An H atom (of a hydroxyl; nearest O at 0.968 and 2.38 Å; its O has Ga at 1.95 Å (which has 4 O), Zn at 2.07 Å (5 O), Zn at 2.36 Å (5 O)) at interstitial H (charge +1; as a hydroxyl; nearest metals Ga at 2.3 Å, Zn at 2.6 Å, Zn at 2.9 Å, Zn at 3.6 Å and Zn at 3.6 Å) in amorphous InGaZnO4 of low density (5.53 g/cm³) was studied in r²SCAN (remark: such values missed their lab check, which had only other elements; a learned potential made the glass; includes a lasting rearrangement of the glass), where its electric quadrupole coupling constant C_Q of the ²H nucleus equals 0.297 MHz and its electric-field-gradient (EFG) asymmetry η equals 0.03.